Calculations on H₂ on O-terminated TiN(111), with 1 ML O in the next-layer N sites and 1/3 of the O atoms capped by H (coverage 1.08 per nm², intact) with r2SCAN+rVV10 (remark: an idealized termination) yield a closest nonbonded contact between adsorbate H and surface Ti of 3.47 Å and a largest change in d(H–H) from the free to the adsorbed molecule of 0.005 Å.

With r2SCAN+rVV10, we obtain for C₂H₆ on fluorinated rutile TiO₂(110) (5.2 terminal F and 5.2 bridging F per nm²) (coverage 0.87 per nm², intact) (remark: the surface is metastable, as it has a lower form) a closest nonbonded contact between adsorbate H and surface Ti of 3.46 Å, a largest change in C–H bond distance upon adsorption of 0.001 Å and a largest change in d(C–C) from the free to the adsorbed molecule of 0.001 Å.